DFT results

When a neutral C-site vacancy (V$_\text{C}$) (site 2 of 4) in NbTi$_{5}$C$_{6}$ [P2/m, #10] (24-atom cell, μ$_{i}$ = μ$_{i}$(pure element)) is calculated with DFT-r2SCAN, the defect formation energy is 1.22 eV. We ran DFT-PBEsol on a neutral Sc-site vacancy (V$_\text{Sc}$) (site 1 of 2) in YSc$_{3}$Al$_{2}$N$_{6}$ [C2/m, #12] (36-atom cell, μ$_{i}$ = μ$_{i}$(pure element)) and found that its defect formation energy is 9.65 eV. We ran MACE-MPA-0 (machine-learned potential) on Liᵢ (q = 0) in CsRbHgF₆ [P3m1, trigonal] (27-atom cell, from the pure elements) and found that its defect formation energy is -5.23 eV. When a neutral P vacancy in La3Rh9P2 [P-3m1] (28-atom cell, from the pure elements) is calculated with r²SCAN+SOC (remark: doubtful: it includes the strain energy of another functional's geometry), the defect formation energy is 3.88 eV. We ran DFT-PBEsol on a neutral Sr vacancy in SrMg2Ag9 [R-3m] (48-atom cell, from the pure elements) and found that its defect formation energy is 2.77 eV. When a neutral Ga-site vacancy (V$_\text{Ga}$) (next to 3 P) in Ga$_{4}$NP$_{2}$Sb [P3m1, #156] (32-atom cell, μ$_{i}$ = μ$_{i}$(pure element)) is calculated with MS-PBEl (remark: doubtful: it includes the strain energy of another functional's geometry), the defect formation energy is 0.57 eV. When a neutral C-site vacancy (V$_\text{C}$) in Ge$_{5}$Si$_{2}$C [Pm, #6] (32-atom cell, μ$_{i}$ = μ$_{i}$(pure element)) is calculated with DFT-r2SCAN, the defect formation energy is -0.38 eV. We ran BLYP on a neutral C-site vacancy (V$_\text{C}$) (next to 3 Hf and 3 Ti) in Hf$_{2}$WTiC$_{4}$ [R3m, #160] (32-atom cell, μ$_{i}$ = μ$_{i}$(pure element)) (remark: doubtful: it includes the strain energy of another functional's geometry) and found that its defect formation energy is 1.17 eV. When a neutral Mg vacancy (12-fold site) in Mg2ZrRh [P4mm] (32-atom cell, from the pure elements) is calculated with DFT-PBEsol, the defect formation energy is 1.44 eV. We ran r²SCAN+rVV10 on a neutral Ni vacancy (site 1 of 5) in VNi14Ge [P4/mmm] (32-atom cell, from the pure elements) (remark: doubtful) and found that its defect formation energy is 1.42 eV. We ran DFT-HSE06 on a neutral Sr-on-Ba antisite (next to 3 Ba, 12 Mg and 1 Sr) in Ba3SrMg8 [P3m1] (36-atom cell, from the pure elements) (remark: doubtful: it includes the strain energy of another functional's geometry) and found that its defect formation energy is 0.00 eV. We ran DFT-r2SCAN on a neutral Ta-site vacancy (V$_\text{Ta}$) in tantalum dioxyfluoride [Imma, #74] (32-atom cell, μ$_{i}$ = μ$_{i}$(pure element)) and found that its defect formation energy is 16.42 eV. We ran DFT-PBEsol on a neutral Y-site vacancy (V$_\text{Y}$) in Y$_{2}$Pt$_{3}$ZnGa$_{4}$ [P$\bar{4}$m2, #115] (30-atom cell, μ$_{i}$ = μ$_{i}$(pure element)) and found that its defect formation energy is 4.11 eV. When a neutral Se vacancy (site 2 of 2) in Ge5S2Se2Te [Cm] (30-atom cell, from the pure elements) is calculated with DFT-HSE06 (remark: doubtful: it includes the strain energy of another functional's geometry), the defect formation energy is 1.79 eV. When a neutral P-site vacancy (V$_\text{P}$) in In$_{3}$PAs$_{2}$ [P$\bar{3}$m1, #164] (24-atom cell, μ$_{i}$ = μ$_{i}$(pure element)) is calculated with PET-OMat-S (machine-learned potential), the defect formation energy is 0.23 eV. We ran PET-OMat-S (machine-learned potential) on a neutral P-site vacancy (V$_\text{P}$) in In$_{2}$Ga$_{2}$PSb$_{3}$ [P3m1, #156] (32-atom cell, μ$_{i}$ = μ$_{i}$(pure element)) and found that its defect formation energy is 2.15 eV. When a neutral native La interstitial (La$_\text{i}$) in La$_{2}$Pd$_{6}$BSn [C2/m, #12] (30-atom cell, μ$_{i}$ = μ$_{i}$(pure element)) is calculated with DFT-PBEsol, the defect formation energy is -0.16 eV. When neutral Si on the Te site (Si$_\text{Te}$) in TaSiTe [P4/nmm, #129] (24-atom cell, μ$_{i}$ = μ$_{i}$(pure element)) is calculated with PET-OMat-S (machine-learned potential) (remark: doubtful: it includes the strain energy of another functional's geometry), the defect formation energy is 1.01 eV. We ran rVV10 on a neutral Sn interstitial in ZrSnS4 [C2/m] (36-atom cell, from the pure elements) and found that its defect formation energy is 0.47 eV. We ran SG4 on neutral B in an interstitial position (B$_\text{i}$) in Au$_{2}$Ag$_{3}$ [C2/m, #12] (30-atom supercell, Ag-rich conditions) (remark: doubtful: it includes the strain energy of another functional's geometry) and found that its defect formation energy is 1.53 eV. When a neutral C-site vacancy (V$_\text{C}$) in Ti$_{3}$NbC$_{2}$N$_{2}$ [Cmmm, #65] (32-atom cell, μ$_{i}$ = μ$_{i}$(pure element)) is calculated with PET-OMAD-S (machine-learned potential), the defect formation energy is 0.67 eV. When a neutral C-site vacancy (V$_\text{C}$) (site 3 of 3) in GeSi$_{4}$C$_{5}$ [C2, #5] (40-atom cell, μ$_{i}$ = μ$_{i}$(pure element)) is calculated with mBEEF (remark: doubtful: it includes the strain energy of another functional's geometry), the defect formation energy is 3.21 eV. We ran PET-OMat-S (machine-learned potential) on neutral Sc on the Sn site (Sc$_\text{Sn}$) in Sc$_{2}$SnAs [R$\bar{3}$m, #166] (28-atom cell, μ$_{i}$ = μ$_{i}$(pure element)) and found that its defect formation energy is 1.81 eV. We ran DFT (LDA) on a neutral Ge interstitial in GeSb4S7 [P-3m1] (36-atom cell, from the pure elements) (remark: doubtful: it includes the strain energy of another functional's geometry) and found that its defect formation energy is 1.31 eV.